Task: estimate the DFT (r2SCAN) result for an O atom (bonded to 1 In, 1 Ga and 1 Zn; 3.05 Å from the defect) at an O vacancy holding one H (charge -1; as H on metal; the missing O was bonded to 2 In and 2 Zn; nearest metals Zn at 1.8 Å, Zn at 1.9 Å, In at 2.1 Å, In at 2.5 Å and Zn at 3.6 Å) in a-In–Ga–Zn–O with cation ratio In:Ga:Zn = 4:2:3 (remark: such values missed their lab check; a learned potential made the glass; it may ionize in a larger cell; metals trap two of the electrons, and in HSE06 such forms are almost never as stable as charge +1).
Answer: quadrupole coupling C_Q of ¹⁷O 4.49 MHz and field-gradient asymmetry η 0.09

Task: estimate the RPBE on rescaled r2SCAN geometries result for the H-S pair (interstitial H and S on Cu's site) in Cu in Fm-3m (108-site supercell, 3.19 Å apart, sharing 3 host neighbours, H beside 6 Cu) (remark: not checked against measurements).
Answer: binding energy (positive if they attract) 0.040 eV

Q: What does DFT (LDA) give for antipolar orthorhombic (Pbca) ZrO2 with Al on 6.25% of the cation sites and compensating vacancies on 1.56% of the O sites (clamped to the polar phase's (111) plane at +1% biaxial strain, in its own lowest orientation, one quasi-random Zr30Al2O63 cell) (remark: not checked against measurements)?
A: The shortest edge of the pseudocubic cell is 5.019 Å, the middle edge of the pseudocubic cell is 5.042 Å and the longest edge of the pseudocubic cell is 5.203 Å.

Q: What does ωB97M-V//ωB97X-D3(BJ) give for the electron-induced loss of a singly charged chlorine cation from gas-phase BCl2(OH) leaving neutral BCl(OH) and 2 free electrons (remark: not checked against measurements)?
A: The thermochemical threshold energy at 0 K is 18.21 eV.

Q: What does DFT-PBEsol give for polar Pca2₁ orthorhombic HfO2 ((011) thin film, 0% biaxial misfit strain, collective polarization reversal passing through the tetragonal structure) (remark: not checked against measurements)?
A: The switching barrier is 82.1 meV per formula unit and the spontaneous polarization (half the charge switched along c) is 54.4 μC/cm².

Task: estimate the DFT (r2SCAN) result for In substituting for P at the P-core 60° perfect dislocation in InP in #216 (Burgers vector 1/2⟨110⟩, line along ⟨110⟩, glide plane (111), core structure: glide set, with a 5/7 ring and a single period, one defect per 16.7 Å of line) (remark: not checked against measurements).
Answer: transition level above the bulk valence band (+1/0, in the bulk) 0.49 eV and transition level above the bulk valence band (0/-1, in the bulk) 0.75 eV

Q: What does r2SCAN+rVV10 give for the reaction Si-OH + HCl → Si-Cl + H2O of one molecule with one Si-OH bond in amorphous SiO2 with one OH group to six Si (modelled as Si36O75H6) (at one 1.62 Å bond picked as typical, with the attacked Si bonded to 4 O, and the leaving O to 1 H and 1 Si at an angle of 114° to the bond, at the transition state) (remark: the glass is a bond-switching model; the highest of 2 saddles)?
A: The Bader charge of the attacked Si is 3.16 e, the Bader charge of the leaving O is -1.28 e, the Bader charge of the molecule's Cl is -0.74 e and the Bader charge of the transferred H is 0.62 e.

Q: What does RPBE-D3//r2SCAN+rVV10 give for Hf(OMe)4 adsorbed on Si(100)-(2×1), with one OH and one H on each dimer, and every OH on the same side of the row (not dissociated, surface concentration 0.85E14 cm-2) (remark: not checked against measurements; counts from the monomer, though the vapour can be largely dimers)?
A: The adsorption energy (negative if bound) is -1.05 eV.

Q: What does r2SCAN+rVV10 give for the band of the Si-O stretch of O bonded to Hf and Si (mixed with the motion of the slab's own bonds; Hf-O stretch of O bonded to Hf and Si; one mode per cell) at the reacting site after the step O-H* + HfCl4 → O-HfCl3* + HCl on amorphous SiO2 with 4.1 OH per nm² (1.5 nm² cell) (remark: one small patch, and a learned potential made the glass; the product may have lower forms)?
A: The mean length of the stretching bonds is 1.589 Å, the Cartesian force constant between the bond's two atoms (along the bond) is 29.4 eV/Å² and the share of the named motion in the band is 61 %.

Task: estimate the r2SCAN-D4//ωB97X-D3(BJ) result for the dissociative (e,2e) ionization of gas-phase H2SO4 to OH⁺ and neutral SO2(OH) (parent molecule: sulfuric acid) (remark: not checked against measurements).
Answer: thermochemical threshold energy at 0 K 16.60 eV

Q: What does DFT (r2SCAN) give for hydrogen at an interstitial site in β-Si3N4 (in the q = -1 charge state)?
A: The Bader charge of Si (mean over 2 atoms 1.6 Å from the defect's centre) is 3.08 e, the Bader charge of N (mean over 5 atoms 2.1 Å from the defect's centre) is -2.30 e, the Bader charge of Si (one atom 2.3 Å from the defect's centre) is 3.08 e, the Bader charge of N (one atom 2.3 Å from the defect's centre) is -2.30 e, the Bader charge of Si (mean over 2 atoms 2.6 Å from the defect's centre) is 3.08 e and the Bader charge of N (one atom 3.3 Å from the defect's centre) is -2.32 e.

Task: estimate the r2SCAN+rVV10 result for a surface Mo atom (bonded to 10 Mo, and to N of the adsorbate; 0.1 Å above the adsorbate-free surface's top heavy atom; one of 2 alike) beside intact adsorbed imidazole on bare (110)-oriented molybdenum surface (surface concentration Γ = 0.89 nm⁻²).
Answer: shortest bond length Mo-Mo 2.64 Å, longest bond length Mo-Mo 3.18 Å and bond length Mo-N (to the adsorbate) 2.16 Å

Task: estimate the ωB97X-D3(BJ) result for gaseous ZrCl4(CO)⁻ (doublet, anion of: carbonyltetrachlorozirconium).
Answer: zero-point energy 0.314 eV, lowest harmonic wavenumber 30 cm-1 and highest harmonic wavenumber 2012 cm-1

Q: What does r2SCAN+rVV10 give for H2S/GaN(10-10)-(NH2,H) with one NH2 on every top Ga and one H on every top N (not dissociated, surface concentration 1.01E14 cm-2)?
A: The deformation energy of the surface is 0.04 eV, the deformation energy of the adsorbate is 0.02 eV, the interaction energy of the deformed adsorbate and surface is -0.47 eV, the nonlocal dispersion term of the adsorption energy is -0.14 eV, the zero-point energy change on adsorption is 0.06 eV and the highest harmonic wavenumber of the adsorbate is 2663 cm-1.

Q: What does DFT (r2SCAN) give for an In atom (neighbours O at 2.08, 2.09, 2.15 and 2.17 Å; nearest metal Zn at 3.35 Å; 2.25 Å from the defect) at an O vacancy (charge +1; the missing O was bonded to 2 In and 2 Zn; nearest metals Zn at 1.7 Å, In at 2.3 Å, In at 2.8 Å, Zn at 3.1 Å and Ga at 3.1 Å) in amorphous In-Ga-Zn oxide (In:Ga:Zn = 1:1:2) (remark: a learned potential made the glass; it may ionize in a larger cell; this form is never the stable one in HSE06)?
A: The net s spin on the atom (in its PAW sphere) is 0.005 electrons, the net p spin on the atom (in its PAW sphere) is 0.000 electrons and the net d spin on the atom (in its PAW sphere) is 0.000 electrons.

Task: estimate the r2SCAN+rVV10 result for the etch step (*Ge)2GeF2 → the surface without it + GeF2(g) (GeF2 leaving; once the site has reacted with 1 F2) on Si0.5Ge0.5(100)-(2×1), with one F on each dimer atom (1.22 nm² cell) (remark: this method missed its lab check on desorption; one random arrangement of the alloy).
Answer: reaction energy (to the separated products) 2.25 eV and desorption energy of the gaseous product 0.87 eV

Task: estimate the DFT (r2SCAN) result for Mn on the Sc sublattice at the Σ3 (112)[1-10] symmetric tilt GB of Cu3Au-structured Al3Sc (on a Sc site at a distance of 0.9 Å from the grain boundary plane, 1 solute atom per 1.64 nm² of boundary) (remark: not checked against measurements).
Answer: segregation energy from a substitutional site in bulk Al3Sc (negative if bound) -0.29 eV

Q: What does LAK give for LuAu4 in #87 (crystal structure from r2SCAN)?
A: The ballistic conductance per area (across the (001) plane) is 0.441 ×10¹⁵ S/m², the ballistic conductance per area (across the (100) plane) is 0.449 ×10¹⁵ S/m², the ballistic conductance per area (across the (110) plane) is 0.456 ×10¹⁵ S/m², the ballistic conductance per area (across the (101) plane) is 0.471 ×10¹⁵ S/m² and the ballistic conductance per area (across the (111) plane) is 0.476 ×10¹⁵ S/m².

Task: estimate the transition-state theory on r2SCAN+rVV10 result for MoF6 adsorbed on a full inhibitor layer of butanethiol (bound by BuSH → C4H9S* + ½ H2; 5.6 per nm²) on bare TiN(100) slab (1.78 nm² of surface per supercell) (remark: not checked against measurements; its electronic state is in doubt; the adsorbed precursor is ionized, so this holds only at about one per cell; the reference layer relaxed to a lower form; with estimated vibrations).
Answer: Arrhenius activation energy of molecular desorption (400 °C) 0.77 eV, log10 of the prefactor of molecular desorption in s⁻¹ (400 °C) 15.3, log10 of the rate constant of molecular desorption in s⁻¹ (250 °C) 7.9, log10 of the rate constant of molecular desorption in s⁻¹ (400 °C) 9.6 and log10 of the rate constant of molecular desorption in s⁻¹ (550 °C) 10.6

Q: What does ωB97X-D3(BJ) give for gaseous Ta(NH2)⁻ (quartet, anion of: amidotantalum)?
A: The Hirshfeld charge on the Ta atom is -0.70 e, the Hirshfeld charge on the amido ligand is -0.30 e, the Hirshfeld spin population on the Ta atom is 2.94 and the Hirshfeld spin population on the amido ligand is 0.06.

Task: estimate the r2SCAN+rVV10 result for an inhibitor layer of ethanol (bound by EtOH → C2H5O* + ½ H2) on bare Ru(0001) (1.57 nm² cell, 0.6 molecules per nm²).
Answer: mean length of the O-Ru bonds to the surface 2.13 Å, mean Bader charge of a molecule's largest adsorbed fragment -0.49 e and change in the cell's dipole moment from the uninhibited surface (positive if its positive end points outward) 0.41 e Å

Task: estimate the ωB97M-V//ωB97X-D3(BJ) result for Pd(OH)⁺(g) → Pd(g) + OH⁺(g) (remark: not checked against measurements).
Answer: dissociation energy at 0 K 6.20 eV

Q: What does CCSD(T)//ωB97X-D3(BJ) give for dissociative electron ionisation of an isolated SeO(OH) molecule into Se(OH)⁺, atomic oxygen and 2 outgoing electrons (remark: not checked against measurements)?
A: The thermochemical threshold energy at 0 K is 13.25 eV.

Task: estimate the DFT (r2SCAN) result for LiNbO3 in #161 (LiNbO3-type, uniaxial compression along [10-10], other stress components relaxed) (remark: not checked against measurements; approximate; only a few wavevectors were tested).
Answer: true stress at the first instability (an elastic one) 40.6 GPa and engineering compressive strain at the first instability 16.6 %

Q: What does PBE0-D3(BJ)//ωB97X-D3(BJ) give for the gas-phase dissociative ionization e⁻ + Co(O)H → CoO + H⁺ + 2 e⁻ (remark: not checked against measurements)?
A: The thermochemical threshold energy at 0 K is 16.10 eV.

Q: What does TASK give for a near-interface hydrogen interstitial in a-HfO2/ML-WSe2 (6.7 Å inside a-HfO2 from interface 2, coordinated by 1 O (q = +1) or 2 Hf (q = -1)) (remark: one site in one model; the same calculation in HSE06 missed its lab check)?
A: The transition level above valence band of monolayer WSe2 (+1/-1) is 1.22 eV.

Q: What does DFT (r2SCAN) give for a Ga atom (bonded to 4 O; 3.98 Å from the defect) at an O vacancy holding one H (charge +1; as H on metal; the missing O was bonded to 1 In and 2 Ga; nearest metals Ga at 1.7 Å, In at 2.2 Å, Ga at 2.8 Å, In at 3.4 Å and Ga at 3.6 Å) in amorphous In-Ga oxide (In:Ga = 1:1) (remark: such values missed their lab check; a learned potential made the glass; includes a lasting rearrangement of the glass; the sign means little, as η is near 1)?
A: The quadrupole coupling C_Q of ⁷¹Ga is 10.2 MHz and the field-gradient asymmetry η is 0.99.

Q: What does harmonic transition-state theory on rev-vdW-DF2 give for the reaction SiCl3I* → SiCl2I* + Cl* on Si-terminated TaSi2(10-12) (remark: this method missed its lab check on barriers)?
A: The log10 of the forward rate constant in s⁻¹ (200 °C) is 8.1, the log10 of the forward rate constant in s⁻¹ (300 °C) is 8.9, the log10 of the forward rate constant in s⁻¹ (400 °C) is 9.4, the log10 of the backward rate constant in s⁻¹ (300 °C, per site at unit coverages) is -3.0 and the log10 of the reaction probability per collision from the gas (300 °C) is -4.0.

Q: What does ωB97M-V//ωB97X-D3(BJ) give for gaseous WCp(NO) (name: (cyclopentadienyl)(nitrosyl)tungsten) (remark: not checked against measurements; spin-contaminated)?
A: The anion vertical detachment energy is 1.50 eV.

Q: What does DFT (r2SCAN) give for w-AlN with 6.25% Hf and 2.08% compensating vacancies on the cation sublattice ((0001) film, εxx = εyy = +1%, single SQS cell (Al44Hf3N48)) (remark: not checked against measurements)?
A: The longitudinal sound speed along c at open circuit is 9.41 km/s.

Task: estimate the r2SCAN+rVV10 result for one H2 molecule in a-Ga2O3 (at the minimum-energy site of one simulation cell, centre 2.41 Å from the closest atom of the guest-free glass, closest contact H···O = 2.16 Å) (remark: not checked against measurements; a learned potential made the glass; for the intact gas, which may also react with the glass).
Answer: solution energy (from the free gas, negative if bound) 0.06 eV and zero-point correction to the solution energy 0.13 eV

Q: What does RPBE//rev-vdW-DF2 give for the dissociation step B2* → 2B* on the silicon-terminated (011) surface of PtSi (indexed with b < a < c) (remark: the saddle has no imaginary mode on a rigid slab; the barrier may be too low, as DFT didn't follow the whole path)?
A: The activation barrier from the adsorbed reactant is 1.24 eV.